Simulation summary

cubic aluminum antimonide(110) slab, 13.1-Å-thick slab / PW91 (remark: doubtful: it includes the strain energy of another functional's geometry) / surface energy: 0.55 J m⁻²
W3MoSi8 (Cmmm, orthorhombic), As-for-Si substitution (As_Si) (next to 1 Mo, 5 Si and 4 W), substituted fraction x = 1/24 / PW91 / electronic DOS in a window of about ±0.4 eV centered on the Fermi energy: 0.161 states/eV per atom